DFT results

crystal & symmetry & theory & result \\
\hline
BaAg2SiF8 & P2/m & r²SCAN & per-atom electron population of the occupied Ag(4d) states 9.9; silver 4d band centre (filled states only, valence band top at zero) -1.11 eV; per-atom electron population of the occupied Ba(5p) states 5.9; barium 5p band centre (filled states only, valence band top at zero) -10.93 eV; per-atom electron population of the occupied Si(3p) states 0.6; silicon 3p band centre (filled states only, valence band top at zero) -6.78 eV \\
SrCuZn & C2/m & r²SCAN & interband imaginary permittivity ε″ at 3 eV 6.5; interband imaginary permittivity ε″ at 5 eV 3.6 \\